DFT results

Q: What does RPA, on RPBE's structures give for the L10 ZnPt (101) surface (sites: 1)?
A: The RPA adsorption energy of H is -0.42 eV, the RPA adsorption energy of S is -1.19 eV and the hydrogen adsorption energy minus sulfur adsorption energy within the random-phase approximation (RPA) is 0.77 eV.

Q: What does RPA, on RPBE's structures give for the ZrSiAs (001) surface (space group P4/nmm) (sites: 1)?
A: The RPA adsorption energy of H is -0.29 eV, the ΔE_ads of OH at the RPA level is 0.14 eV and the E_ads(H) − E_ads(OH) (RPA) is -0.44 eV.

Q: What does RPA, on RPBE's structures give for the SnPd4 (001) surface (space group I4/m) (sites: 1)?
A: The RPA adsorption energy of H is -0.37 eV, the RPA adsorption energy of S is -1.84 eV and the hydrogen adsorption energy minus sulfur adsorption energy within the random-phase approximation (RPA) is 1.47 eV.

Q: What does RPA, on RPBE's structures give for the Sn2IrNi (011) surface (space group Pnnm) (sites: 1)?
A: The RPA adsorption energy of H is -0.65 eV.

Task: estimate the RPA, on RPBE's structures result for the (001) surface of TiCuSi (space group Pnma) (sites: 1).
Answer: RPA adsorption energy of H -0.83 eV

Q: What does RPA, on RPBE's structures give for the C11b NbSi2 (001) surface (space group I4/mmm) (sites: 1)?
A: The RPA adsorption energy of H is -0.44 eV.